Q: What does HSE06 give for Ga on Zr's site next to Ge on Zr's site in monoclinic ZrO2 (P21/c) (charge 0, spin 1/2, about C1 symmetry, nucleus: Zr with 7 O at 2.09 to 2.25 Å, 3.36 Å from the atom with the most spin) (remark: a lower, rearranged state exists)?
A: The quadrupole coupling eQVzz/h of ⁹¹Zr is -24.1 MHz, the field-gradient asymmetry η is 0.63, the net spin on the atom (in its Voronoi cell) is -0.005 electrons, the net s spin on the atom (in its PAW sphere) is -0.001 electrons and the net d spin on the atom (in its PAW sphere) is -0.003 electrons.

Task: estimate the r2SCAN result for an extra Au atom in fluorosilicate glass (SiOF) with 7% F (mean over cells' lowest sites) (remark: not checked against measurements; the glass is a bond-switching model).
Answer: transition level above valence band (+1/0) 3.24 eV and transition level above valence band (0/-1) 4.01 eV

Q: What does r2SCAN+rVV10 give for antipolar Pbca-HfO2 with 3.12% of the host cations replaced by aluminum and 3.12% by phosphorus (stress-free, one quasi-random Hf30AlPO64 cell)?
A: The volume per cation site is 32.82 Å³.

Q: What does PBEsol ΔSCF on r2SCAN+rVV10 geometries give for a surface N atom (bonded to 3 Al, and to N of the adsorbate; 0.1 Å below the adsorbate-free surface's top heavy atom) beside intact adsorbed N2O on bare, unpassivated (10-10) AlN (coverage 1.08 per nm²) (remark: its lab check passed, but had no case like this)?
A: The core-level N 1s binding energy (from the vacuum level of the adsorbate-free surface, calibrated to one measured line) is 402.80 eV and the core-level N 1s binding-energy shift (relative to the substrate's own line) is 1.44 eV.

Q: What does r2SCAN+rVV10 on r2SCAN geometries give for the recoil ejection of GeH2SiF3 from the surface of Si0.5Ge0.5(100)-(2×1), with one H on each dimer atom, then modified (added HF: 4.9 per nm²) (kick along the outward normal to the group GeH2SiF3 as a whole, which has 1 Ge-Si bond to the surface and whose Ge lies 1.66 Å below the highest atom, 1.22 nm² cell at 0 K) (remark: not checked against measurements)?
A: The frozen-atom removal energy (to take neutral GeH2SiF3 far away with every atom frozen) is 3.10 eV.

Task: estimate the r2SCAN result for α-Ga2O3 (R-3c) with Mo on 3.12% of the Ga sites (1.3×10²¹ cm⁻³) (periodic array of neutral dopants, at the undoped r2SCAN lattice, no spin-orbit coupling) (remark: not checked against measurements).
Answer: mean energy of the minority-spin Mo d level in the conduction band (above the valence band edge) 5.68 eV, bottom of the minority-spin Mo d level in the conduction band (above the valence band edge) 5.54 eV, top of the minority-spin Mo d level in the conduction band (above the valence band edge) 5.86 eV, filling of the minority-spin Mo d level in the conduction band 0.0 % and share on Mo of the minority-spin Mo d level in the conduction band 72 %

Task: estimate the RPBE//rev-vdW-DF2 result for the reaction Co(iPr-dad)2* → Co(CH3CH(CH3)NCHCNCH(CH3)CH3)(iPr-dad)* + H* on Si-terminated CoSi2(111) precovered with 0.7 iPr-dad per nm² (1.49 nm² cell, iPr-dad: 1,4-diisopropyl-1,4-diazabutadiene) (remark: any barrier to entering the layer is left out).
Answer: energy of the transition state relative to the gas-phase reactant 2.46 eV

Task: estimate the DD-RSH-CAM result for Pt on Zr's site in HfZrO4 (P21) (an ordered alloy) (remark: a charge may not be stable).
Answer: zero phonon line (hole capture at charge -1) 3.39 eV, relaxation energy (hole capture at charge -1) 1.72 eV, mean phonon energy (hole capture at charge -1) 49 meV, lower bound on the Huang Rhys factor (hole capture at charge -1) 34.9, classical barrier to nonradiative capture (hole capture at charge -1) 0.40 eV and emission peak if radiative (hole capture at charge -1) 1.67 eV

Q: What does r2SCAN give for an In atom (bonded to 6 O; to 5 O without the defect; 3.19 Å from the defect) at an O vacancy holding one H (charge +1; as H on metal; the missing O was bonded to 3 Ga; nearest metals Ga at 1.7 Å, Ga at 1.9 Å, Ga at 2.2 Å, In at 3.2 Å and Ga at 3.7 Å) in amorphous In-Ga-O with In:Ga = 1:2 (remark: not checked against measurements; a learned potential made the glass; includes a lasting rearrangement of the glass; without the cell's charged background, about 0.2 eV higher per unit of positive charge; with the core hole its sign may differ)?
A: The initial-state In 1s binding-energy shift (relative to its element's mean in the defect-free film) is 0.22 eV and the initial-state In 1s binding-energy shift (relative to the same atom without the defect) is -0.03 eV.

Q: What does rev-vdW-DF2 give for the band of the bend of NH bonded to two Si (2 modes per cell) at the reacting site before the step N-H* + Si(nPr)Cl3 → N-Si(nPr)Cl2* + HCl on β-Si3N4(0001) with 6.0 NH2/nm² and 6.0 NH/nm² (1.5 nm² cell) (remark: not checked against measurements)?
A: The infrared intensity (per cell, field normal to the surface) is 22 km/mol.

Task: estimate the rev-vdW-DF2 result for the band of the Si-O stretch of OH bonded to Si (mixed with the motion of the slab's own bonds; the higher in wavenumber of 2 such; one mode per cell) at the reacting site after the step O-Ru(C5H5)* + H2O → O-Ru(OH)* + CpH (earlier: RuCp2 binds at O-H and loses Cp as CpH) on (101) surface of α-cristobalite SiO2 with 4.9 Q³ silanols/nm² (1.6 nm² cell) (remark: such values missed their lab check in r2SCAN+rVV10; the product may have lower forms).
Answer: harmonic wavenumber 999 cm-1

Q: What does harmonic transition-state theory on r2SCAN+rVV10//rev-vdW-DF2 give for the reaction Al(CH3)2(Cp)* → Al(CH3)2* + (Cp)* on Al-terminated RuAl(100) (remark: the same calculation in rev-vdW-DF2 missed its lab check on barriers; an adsorbate's ring lies on the surface, and has nearly left its metal)?
A: The log10 of the forward rate constant in s⁻¹ (200 °C) is 11.8, the log10 of the forward rate constant in s⁻¹ (300 °C) is 12.2 and the log10 of the forward rate constant in s⁻¹ (400 °C) is 12.4.

Q: What does HSE06 give for (V_O + Cl) near the interface of cation-terminated In0.5Ga0.5As(001) with overlying Al2O3 (0.1 Å into the In0.5Ga0.5As from interface 1, the upper cation-terminated (001) face of In0.5Ga0.5As against Al2O3) (remark: one site in one model; shallow levels aren't counted; includes a wider rearrangement of the stack)?
A: The stable charge across the gap of In0.5Ga0.5As is 1 e.

Task: estimate the r2SCAN with half a core hole result for an O atom (neighbours Zn at 2.01 Å (which has 5 O), In at 2.10 Å (6 O), In at 2.18 Å (6 O), In at 2.23 Å (6 O)) in amorphous In-Zn-O with In:Zn = 2:1 (defect-free, quenched sample 4, 1 eV broadening, energy scale calibrated to ZnO's measured peak) (remark: such values missed their lab check; a learned potential made the glass).
Answer: onset of the O K-edge absorption (where the cross-section reaches 0.25 Mb) 531.58 eV, centroid of the O K-edge absorption (over 528 to 548 eV) 538.50 eV, peak energy of the O K-edge absorption (1st of 2 peaks) 534.1 eV and peak energy of the O K-edge absorption (2nd of 2 peaks) 538.7 eV

Task: estimate the r2SCAN result for Ru on Ti's site in amorphous Ti42Si8N50 (mean over sites) (remark: not checked against measurements; a learned potential made the glass; some hops don't start from their lowest state; the electronic state varies in some hops; other atoms move most in some hops; some hops differ from the host atom's; sites were chosen for an easy hop of the host's atom).
Answer: activation energy of the vacancy hop relative to Ti's own (barrier difference less binding) 0.20 eV

Q: What does TASK give for a near-interface V_Ga for Si3N4 on polar-face Al0.25Ga0.75N (5.8 Å into the Al0.25Ga0.75N from interface 1, the metal face, (0001), of Al0.25Ga0.75N against Si3N4, at a site bonded to 4 N) (remark: one site in one model; one charge is only metastable; the defect moves or rebonds away from this site; the same calculation in HSE06 missed its lab check)?
A: The transition level above valence band of Al0.25Ga0.75N (+4/+3) is -0.07 eV and the transition level above valence band of Al0.25Ga0.75N (+1/0) is -0.19 eV.

Q: What does r2SCAN+rVV10 give for the reaction O(surface) + 2 HF(g) → 2 F(surface) + H2O(g) on fluorinated anatase TiO2(101), with 5.2 terminal F and 5.2 bridging F per nm², after replacing 1.7 O per nm² by 2 F each (1.16 nm² cell) (remark: not checked against measurements; a rebuilt layer, which a real surface needn't reach)?
A: The mean reaction energy (from zero up to this coverage) is -0.74 eV and the mean reaction energy (from 0.9 per nm² up to this coverage) is -1.19 eV.

Q: What does r2SCAN give for the point defect Cl_i in tungsten monocarbide (P-6m2) (another low site, Cl takes a site of C and pushes that atom out, Cl next to 6 W and 9 C, host C displaced off the lattice sites, 0.05 Å from the nearest ideal C site)?
A: The Bader charge of Cl is -0.86 e and the Bader volume of Cl is 12.4 Å³.

Q: What does HSE06 on r2SCAN geometries give for niobium on the silicon sublattice at the Si-core 90° Shockley partial dislocation in carborundum (F-43m) (Burgers vector 1/6⟨112⟩, line along ⟨110⟩, glide plane (111), core structure: glide set, with the double-period reconstruction, one defect per 12.3 Å of line) (remark: the same calculation in r2SCAN missed its lab check in Si)?
A: The binding energy to the dislocation (positive if they attract, charge +1) is 0.91 eV.

Task: estimate the r2SCAN+rVV10 result for Pca2₁ ZrO2 with 6.25% La on cation sites and 3.12% Cl on anion sites (stress-free, one quasi-random Zr30La2O62Cl2 cell, lowest unconstrained path found for polarization reversal in 32 formula units) (remark: not checked against measurements; the saddle is unconfirmed).
Answer: switching barrier 47.5 meV per formula unit

Task: estimate the PBEsol at r2SCAN's lattice result for N on O's site next to N on O's site in MgO (Fm-3m) (charge +3, C2v symmetry).
Answer: bond length N-N (at the defect) 1.202 Å

Task: estimate the LDA result for cubic rocksalt (B1) ZnO doped with lanthanum on 8.33% of the cation sites, charge-balanced by vacancies on 4.17% of the cation sites (stress-free, one quasi-random Zn42La4O48 cell) (remark: not checked against measurements).
Answer: lattice constant a 4.315 Å

Task: estimate the harmonic transition-state theory on optB88-vdW//rev-vdW-DF2 result for scission of surface-bound CCHCHCC into surface-bound CHCHC and C2 on the Si/Ti termination of Ti5Si3(0001) (remark: the same calculation in rev-vdW-DF2 missed its lab check on barriers; the program warned about an electronic state; an adsorbed atom has sunk below the surface).
Answer: log10 of the backward rate constant in s⁻¹ (300 °C, per site at unit coverages) -16.2

Q: What does HSE06 give for the Y_Hf–C_O pair in monoclinic hafnium dioxide (charge +2, spin 1/2, on the O site with 3 Hf at a mean 2.08 Å, about C1 symmetry, nucleus: C with 2 O at 1.37 to 1.41 Å, 2 Hf at 2.30 to 2.52 Å and 1 Y at 2.66 Å, part of the defect and with the most spin)?
A: The principal ¹³C hyperfine value (smallest in size) is 22.2 MHz, the principal ¹³C hyperfine value (middle in size) is 25.1 MHz, the principal ¹³C hyperfine value (largest in size) is 201 MHz and the core-polarization part of the isotropic ¹³C hyperfine coupling is -65.5 MHz.